Computed values

1. HfSi2 [Cmcm], free-standing wire, 0.92 nm across and running along [001],, longitudinal transport at 300 K, one 15-atom Hf5Si10 unit per period: DFT-r2SCAN (remark: not checked against measurements; partly reconstructed from the ideal cut; magnetic here, unlike the bulk, perhaps spuriously; very sensitive to the Fermi level) conductance in the ballistic limit (Fermi energy shifted by -0.2 eV) 3.27 G₀, conductance in the ballistic limit (Fermi energy shifted by -0.1 eV) 2.85 G₀, conductance in the ballistic limit (Fermi energy shifted by +0.1 eV) 2.37 G₀, conductance in the ballistic limit (Fermi energy shifted by +0.2 eV) 2.79 G₀
2. amorphous Ga-Zn oxide (Ga:Zn = 1:5), O atom (bonded to 1 Ga and 3 Zn; 3.63 Å from the defect) at an O vacancy (charge +2; the missing O was bonded to 2 Ga and 1 Zn; nearest metals Zn at 2.3 Å, Ga at 2.9 Å, Ga at 2.9 Å, Zn at 3.0 Å and Zn at 3.2 Å): HSE06 on r2SCAN geometries (remark: such values missed their lab check; a learned potential made the glass; includes a lasting rearrangement of the glass) ¹⁷O quadrupole coupling constant (C_Q) -2.74 MHz
3. In-Ga-Zn oxide (amorphous, 2:3:1 metal atomic ratio), Ga atom (with a share of the trapped electrons; neighbours O at 1.88, 1.91 and 1.95 Å; nearest metal In at 2.65 Å; 1.81 Å from the defect) at an O vacancy (charge 0; the missing O was bonded to 1 In and 2 Ga; nearest metals In at 1.3 Å, Ga at 1.8 Å, Ga at 2.4 Å, In at 3.3 Å and Zn at 3.5 Å): DFT-r2SCAN (remark: such values missed their lab check; a learned potential made the glass) C_Q (e²qQ/h) of ⁷¹Ga -19.8 MHz, electric-field-gradient (EFG) asymmetry η 0.27
4. BN [F-43m], Bi on B's site: DD-RSH-CAM (remark: not converged with the cell's size) emission FWHM at 300 K for hole capture in charge state +1 0.67 eV